Simulation summary

1. CaGeSi(11-20) (R3m), slab thickness = 5.9 Å: DFT-PBE mean distance to the nearest neighbour 2.635 Å, distance between the film's outermost nuclei 4.472 Å, shortest distance between two atoms 2.449 Å
2. Fe₂CoNi(1 1 0) (P4/mmm), slab thickness = 4.1 Å: DFT-PBEsol mean distance to the nearest neighbour 2.346 Å, distance between the film's outermost nuclei 2.168 Å, shortest distance between two atoms 2.338 Å
3. tantalum dioxide(1 1 0) (I4₁/amd), slab thickness = 4.3 Å: DFT-r2SCAN mean distance to the nearest neighbour 1.925 Å, distance between the film's outermost nuclei 3.139 Å, shortest distance between two atoms 1.898 Å
4. Fe₂SbAsS₂(0 1 0) (P-1), slab thickness = 10.8 Å: DFT-PBEsol (remark: doubtful) mean distance to the nearest neighbour 2.227 Å, distance between the film's outermost nuclei 9.261 Å, shortest distance between two atoms 2.120 Å
5. CuNiTe2, (10-10) film, about 7 Å thick, with Se for the outermost Te: DFT-PBE mean distance to the nearest neighbour 2.549 Å, height between the outermost atoms 5.296 Å, distance from a replaced site to the nearest atom of the rest of the film 2.591 Å
6. tetragonal dimanganese arsenide(0 0 1), slab thickness = 6.3 Å: DFT-PBE mean distance to the nearest neighbour 2.540 Å, shortest distance between two atoms 2.530 Å
7. α-gallium oxide(0001) (R-3c), slab thickness = 11.2 Å: DFT-r2SCAN mean distance to the nearest neighbour 1.887 Å, distance between the film's outermost nuclei 9.243 Å, shortest distance between two atoms 1.779 Å
8. ordered In₀.₅Al₀.₅As(10-10) (P-3m1), slab thickness = 10.0 Å: DFT-r2SCAN mean distance to the nearest neighbour 2.638 Å, distance between the film's outermost nuclei 9.052 Å, shortest distance between two atoms 2.527 Å
9. diniobium carbide(11-20) (P-3m1), slab thickness = 4.7 Å: DFT-PBEsol mean distance to the nearest neighbour 2.087 Å, distance between the film's outermost nuclei 2.944 Å, shortest distance between two atoms 2.057 Å
10. TaCo₂Cu(11-20) (P3m1), slab thickness = 4.0 Å: DFT-PBEsol mean distance to the nearest neighbour 2.378 Å, distance between the film's outermost nuclei 2.700 Å, shortest distance between two atoms 2.127 Å
11. yttrium orthoaluminate, (11-20) slab, around 8 Å in thickness, indices relative to the ordered structure's axes, outermost O exchanged for S: DFT-PBEsol mean distance to the nearest neighbour 1.991 Å, height between the outermost atoms 8.470 Å, distance from a replaced site to the nearest atom of the rest of the film 2.285 Å
12. hexagonal close-packed palladium(10-10), slab thickness = 4.7 Å: DFT-PBEsol mean distance to the nearest neighbour 2.654 Å, distance between the film's outermost nuclei 2.317 Å, shortest distance between two atoms 2.654 Å
13. GaAlAsSb(11-20) (P3m1), slab thickness = 4.2 Å: DFT-PBEsol mean distance to the nearest neighbour 2.458 Å, distance between the film's outermost nuclei 2.929 Å, shortest distance between two atoms 2.396 Å
14. B20 NiSi (P213), (001) surface, 8.9 Å film: DFT-PBEsol mean distance to the nearest neighbour 2.310 Å, distance between the film's outermost nuclei 7.632 Å, shortest distance between two atoms 2.255 Å
15. wurtzite mercury sulfide(10-10), slab thickness = 3.7 Å: DFT-PBE mean distance to the nearest neighbour 2.495 Å, distance between the film's outermost nuclei 1.721 Å, shortest distance between two atoms 2.495 Å
16. CdBe₄Se₅(1 0 0) (I-4m2), slab thickness = 5.6 Å: DFT-PBEsol mean distance to the nearest neighbour 2.234 Å, distance between the film's outermost nuclei 4.379 Å, shortest distance between two atoms 2.173 Å
17. Ag2ZnSnO4 (C2/m), (010) surface, 8.0 Å film: DFT-PBE mean distance to the nearest neighbour 2.046 Å, distance between the film's outermost nuclei 6.748 Å, shortest distance between two atoms 1.963 Å
18. α-nickel(II) sulfide(11-20) (P6₃/mmc), slab thickness = 5.1 Å: DFT-r2SCAN mean distance to the nearest neighbour 2.230 Å, distance between the film's outermost nuclei 3.442 Å, shortest distance between two atoms 2.213 Å
19. B3 zinc oxide(1 1 0), slab thickness = 6.5 Å: DFT-PBE mean distance to the nearest neighbour 1.929 Å, distance between the film's outermost nuclei 4.927 Å, shortest distance between two atoms 1.881 Å
20. HfSSe (P3m1), 2D form, layer count 4: PBE+D3(BJ) mean distance to the nearest neighbour 2.585 Å, height between the outermost atoms 20.85 Å, mean spacing of the layers 5.935 Å
21. MgCuAl₂(0 0 1) (Cmcm), slab thickness = 7.1 Å: DFT-PBE mean distance to the nearest neighbour 2.549 Å, distance between the film's outermost nuclei 4.984 Å, shortest distance between two atoms 2.471 Å
22. hexagonal gadolinium oxide(0001) (P-3m1), slab thickness = 17.9 Å: DFT-PBE mean distance to the nearest neighbour 2.327 Å, distance between the film's outermost nuclei 16.21 Å, shortest distance between two atoms 2.252 Å
23. marcasite-type osmium diphosphide(0 1 0), slab thickness = 14.7 Å: DFT-r2SCAN mean distance to the nearest neighbour 2.259 Å, distance between the film's outermost nuclei 13.40 Å, shortest distance between two atoms 2.210 Å
24. Cd2SnO4 (Pbam), (010) surface, 10.0 Å film: DFT-PBEsol mean distance to the nearest neighbour 2.104 Å, distance between the film's outermost nuclei 8.630 Å, shortest distance between two atoms 2.042 Å